- SbI (P63/mmc): DFT (LDA) (remark: doubtful) avg. Fermi velocity vF 7.549 10⁵ m/s
- B2 AlRh (Pm-3m), at 3 GPa: DFT (PBEsol) room-temperature resistivity 4 μΩ cm
- L12 Al3Y: DFT (PBEsol) bulk modulus B0 81 GPa
- As2BGa (P-4m2): PET-OMAD-S (machine-learned potential) bulk modulus B0 92 GPa